Calculated properties

* Te2SO9 (Cmmm, orthorhombic): SCAN (remark: doubtful) DOS within ~0.4 eV of EF 0.236 states/eV per atom
* SbB2N3 (P3m1), on the lattice of AlB2N3: rev-vdW-DF2 DOS within ~0.4 eV of EF 0.102 states/eV per atom
* Ti2Al3C4 (P63/mmc, hexagonal), in the Hf2Al3C4 lattice: r2SCAN+SOC DOS within ~0.4 eV of EF 0.173 states/eV per atom
* W2MoVS8 (Pmm2, orthorhombic): GFN1-xTB (tight binding) DOS within ~0.4 eV of EF 0.432 states/eV per atom
* AuVO2 (R-3m, rhombohedral), without spin polarization: PBE+D3(BJ) DOS within ~0.4 eV of EF 0.689 states/eV per atom, relative energy vs. FM start 75.34 meV per V atom
* Nb3ReS4Se4 (P3m1), -2% biaxial strain in the (0001) plane: GFN1-xTB (tight binding) (remark: doubtful: it relaxed to a cell whose proportions differ from the given one's by over 8%) DOS within ~0.4 eV of EF 0.943 states/eV per atom, energy difference ΔE with respect to the unstrained lattice 3.713 meV/atom, average in-plane normal stress (+ tensile, − compressive) -2.072 GPa
* W2Mo2Se3Te5 (Pm, monoclinic), biaxial ε∥ = -1.5%, (001) plane: r2SCAN+rVV10 DOS within ~0.4 eV of EF 0.241 states/eV per atom
* tungsten trisulfide (WS3) (Pm-3m, cubic), at a pressure of 3 GPa: rev-vdW-DF2 DOS within ~0.4 eV of EF 0.590 states/eV per atom, enthalpy relative to the P4/nmm phase 10.82 meV/atom
* Mo3SnSe8 (P-6m2, hexagonal): r2SCAN DOS within ~0.4 eV of EF 0.148 states/eV per atom
* HfNb3S8 (P4/mmm, tetragonal), at a pressure of 5 GPa: PBE (remark: doubtful) DOS within ~0.4 eV of EF 0.961 states/eV per atom
* Ti3Mo3Si5 (Cm, monoclinic): PBE DOS within ~0.4 eV of EF 0.642 states/eV per atom
* Ti2WAl9 (P4/mmm, tetragonal): r2SCAN DOS within ~0.4 eV of EF 0.557 states/eV per atom